First-principles data

crystal & space group & system & functional & result \\
\hline
Ti$_2$S$_3$Te & #156 & -1% biaxial strain parallel to (0001) & PBE+D3(BJ) & density of states within about 0.2 eV of the Fermi level 0.671 states/eV per atom; energy relative to the unstrained cell 2.327 meV/atom; mean in-plane stress, positive in tension -1.542 GPa \\
Cs2AuMnCl6 & P-3m1 & - & LAK & density of states within about 0.2 eV of the Fermi level 0.450 states/eV per atom; spin polarisation near the Fermi level 99.30 %; largest spin moment on one atom 4.361 μB \\
VNbCN & #156 & - & GGA-PBE & density of states within about 0.2 eV of the Fermi level 0.645 states/eV per atom; mean Fermi velocity 2.811 10⁵ m/s \\
Nb$_2$CAl & #166 & - & r²SCAN & density of states within about 0.2 eV of the Fermi level 0.561 states/eV per atom; mean Fermi velocity 4.221 10⁵ m/s \\
A15 V$_3$Si & #223 & biaxially strained by +2% in the (001) plane, cell otherwise fixed & GGA-PBEsol & density of states within about 0.2 eV of the Fermi level 1.492 states/eV per atom \\
Sr2TiRuO6 & P4/mmm & +1.5% shear strain between [100] and [001] & LDA & density of states within about 0.2 eV of the Fermi level 0.389 states/eV per atom; largest spin moment on one atom 0.001 μB \\
PbSi$_4$C$_3$Ge$_2$ & #160 & at a pressure of 6 GPa & rev-vdW-DF2 & density of states within about 0.2 eV of the Fermi level 0.201 states/eV per atom \\
Pb4Bi2PN & Amm2 & - & r²SCAN & density of states within about 0.2 eV of the Fermi level 0.470 states/eV per atom \\